DFT results

[r2SCAN-D4//ωB97X-D3(BJ)] the gas-phase dissociation MnMe(CO)2 → MnMe(CO) + CO (remark: not checked against measurements; a structure keeps a stray imaginary mode): bond dissociation energy D_0 = 0.83 eV
[PBE0-D3(BJ)//ωB97X-D3(BJ)] the gas-phase dissociation Ge(NMe2)2 → Ge(NMe2) + NMe2 (remark: not checked against measurements): bond dissociation energy D_0 = 2.77 eV
[ωB97M-V//ωB97X-D3(BJ)] gas-phase dissociation Si(SiMe3)F3 → Si(SiMe3)F2 + F (remark: not checked against measurements): bond dissociation energy D_0 = 6.84 eV
[PBE0-D3(BJ)//ωB97X-D3(BJ)] gas-phase dissociation SiH2Et2 → SiHEt2 + H (remark: not checked against measurements): bond dissociation energy D_0 = 3.75 eV
[ωB97M-V//ωB97X-D3(BJ)] the gas-phase dissociation SnFCl → SnF + Cl (remark: not checked against measurements): bond dissociation energy D_0 = 4.03 eV
[CCSD(T)//ωB97X-D3(BJ)] dissociation of TiFCl2 into TiCl2 and F in the gas phase (remark: not checked against measurements): bond dissociation energy D_0 = 6.18 eV
[PBE0-D3(BJ)//ωB97X-D3(BJ)] gas-phase fragmentation of Ta(SH) into atomic tantalum and SH (remark: not checked against measurements; a ground state's spin is unsure; an atom's spin-orbit lowering may be too small): bond dissociation energy D_0 = 3.42 eV
[ωB97M-V//ωB97X-D3(BJ)] dissociation of WH2F into WH2 and F in the gas phase (remark: not checked against measurements): bond dissociation energy D_0 = 5.87 eV
[r2SCAN-D4//ωB97X-D3(BJ)] the gas-phase dissociation RuCpCl → RuCl + Cp (remark: not checked against measurements): bond dissociation energy D_0 = 4.44 eV
[ωB97M-V//ωB97X-D3(BJ)] gas-phase dissociation SiMeI2 → SiI2 + CH3 (remark: not checked against measurements): bond dissociation energy D_0 = 2.04 eV
[r2SCAN-D4//ωB97X-D3(BJ)] gas-phase dissociation AlMe2(SH) → AlMe2 + SH (remark: not checked against measurements): bond dissociation energy D_0 = 4.08 eV
[CCSD(T)//ωB97X-D3(BJ)] gas-phase dissociation BH(OMe) → B(OMe) + H (remark: not checked against measurements): bond dissociation energy D_0 = 2.28 eV